Computed values

1. neutral complex [Cu(C6H5O)(H2O)2] in water, T-shaped, singlet, ligand bound by 1 phenolic O; ligand, in any protonation state: phenolate: B3LYP-D4/C-PCM with 12 explicit outer waters average of the Cu–O(Ar) bond lengths 1.907 Å, average Cu–Ow bond distance 2.183 Å, number of H-bonds donated by the solute to the outer waters 4, count of accepted hydrogen bonds from outer-sphere water 4
2. aqueous-phase [As(C3H2O4)(OH)2]−, seesaw, singlet, ligand bound by 2 carboxyl O; ligand, in any protonation state: malonate: B3LYP-D4/C-PCM with no outer waters length of the shortest bond between As and a carboxyl O of the ligand 1.928 Å, longest bond distance between As and a carboxyl O of the ligand 2.542 Å, minimum As–OH bond distance 1.804 Å, maximum As–OH bond distance 1.812 Å
3. SiH2I2* → SiHI2* + H* over Si-terminated Mo3Si(110) in the presence of 3.7 PF3 per nm², 1.35 nm² of surface per periodic cell: r2SCAN+rVV10//rev-vdW-DF2 (remark: the same calculation in rev-vdW-DF2 missed its lab check on clean surfaces' barriers; the layer rearranges into a higher form than its reference, and a lower one may exist; the saddle is mainly another motion than the bond's breaking) activation energy from the adsorbed reactant 0.01 eV, Ea,app (from the gas-phase reactant) -0.96 eV, ΔΔE_TS (covered − clean, each vs. gas phase) 0.86 eV
4. solid Mn(C5H5)(C3F4)(CO)2 (C3F4 has SMILES FC(F)=C=C(F)F), crystal of discrete molecules packed in P-1, 2 f.u. in the primitive cell: r2SCAN+rVV10//rev-vdW-DF2 (remark: the same calculation in rev-vdW-DF2 missed its lab check on differences between like compounds; melting and decomposition are ignored) log10(p_vap/Pa) at 0 °C -2.9, log10(p_vap/Pa) at 25 °C -1.2, log10(p_vap/Pa) at 50 °C 0.1, log10(p_vap/Pa) at 100 °C 2.3, T_sub at a vapor pressure of 1 Torr 368 K
5. ZrN/ZnO/ZrN stack in short circuit ((0001)-oriented wurtzite film, N-terminated (111) electrodes), film: 8 cation layers, single domain, electrodes: cubic (B1) ZrN strained to film, interfaces: abrupt: r2SCAN+rVV10 (remark: the same calculation in HSE06 missed its lab check; carriers spilled into the film in r2SCAN+rVV10, so barriers and fields reflect a pinned band edge, not the interface) n-type Schottky barrier with polarisation pointing away from the interface 1.41 eV, electron SBH at the interface on the head side of the polarization vector -0.04 eV, p-type SBH (polarization away from the interface) -0.21 eV, p-type SBH (polarization into the interface) 1.23 eV
6. 5 Ti(C6H6)2 (g) + 6 SiH3Cl (g) → Ti5Si3 (s) + 10 C6H6 (g) + 3 SiH2Cl2 (g) + 6 H2 (g): RPBE//rev-vdW-DF2 (remark: this method missed its lab check, putting depositions too far uphill) reaction energy (electronic) -8.46 eV, Gibbs free energy change at 200 °C for gaseous reactants and products each at 1 bar -13.10 eV, Gibbs free energy change at 300 °C for gaseous reactants and products each at 1 bar -14.05 eV, Gibbs free energy change at 400 °C for gaseous reactants and products each at 1 bar -15.00 eV
7. clean Al(111) surface, O atom (bonded to N, and to Al of the surface) of intact adsorbed NO, adsorption density 0.91 nm⁻²: r2SCAN ΔSCF on r2SCAN+rVV10 geometries (remark: its lab check passed, but had no case like this; at best metastable, as a reacted form is lower) O 1s binding energy (referenced to the Fermi level, calibrated to one measured line) 530.33 eV
8. Au_4/(2×1)-O/Mo(110) (θ_O = 0.5 ML, O at 3-fold hollow sites), minimum-energy configuration found, non-reacted with the surface: PBEsol (remark: the same calculation in r2SCAN+rVV10 missed its lab check; a larger cell may hold a lower, longer shape) −E_form per atom of the adsorbed cluster, relative to isolated adatoms (positive = stable) 0.05 eV, E_(N−1) + E1 − EN (adsorbed clusters and isolated adatom) -0.41 eV, formation energy per atom with respect to bulk metal 0.44 eV, average energy per atom needed to remove all atoms of the cluster from the surface to vacuum as free atoms 3.29 eV, energy to split into supported clusters of 2 and 2 atoms -0.27 eV
9. a-GaZnO (Ga:Zn = 1:5), O atom (bonded to 1 Ga and 2 Zn; to 1 Ga and 3 Zn without the defect; 2.81 Å from the defect) at an O vacancy holding one H (charge +1; as H on metal; the missing O was bonded to 1 Ga and 2 Zn; nearest metals Zn at 1.7 Å, Zn at 1.8 Å, Ga at 2.9 Å, Zn at 3.0 Å and Zn at 3.5 Å): r2SCAN (remark: such values missed their lab check; a learned potential made the glass) ¹⁷O quadrupolar coupling constant C_Q 5.47 MHz, asymmetry parameter η of the electric field gradient tensor 0.61
10. WO3(001) (monoclinic, clean surface), ordered monolayer of the thiol C11H25NS (R-SH → RS* + H*, R = 11-aminoundecyl, H* on a surface anion), surface density 3.69 molecules per nm², 2 in each cell: rev-vdW-DF2 (remark: protons moved, so the layer isn't quite the equation's product) total number of gauche linkages in the tails 0 per cell, average number of bonds formed with the substrate 1 per molecule, avg. bond length, adsorbate S to substrate W 2.88 Å
11. reaction cyclo[C(CH)CCHCHCH]* → cyclo[CCCHCHCH]* + CH* on Si-terminated ZrSi2(021) (axes c < a < b): RPBE//rev-vdW-DF2 (remark: not checked against measurements) energy change of the surface reaction, each species adsorbed on its own 0.09 eV
12. Au (space group Fm-3m), interstitial B at the 60° dislocation with Burgers vector b = 1/2⟨110⟩, Burgers vector b = 1/2⟨110⟩, ξ = ⟨110⟩, glide on (111), linear defect density of 1 per 8.7 Å: r2SCAN on PBEsol geometries (remark: this method missed its lab check in other metals) segregation energy to the dislocation, sign chosen so that positive means attraction 0.43 eV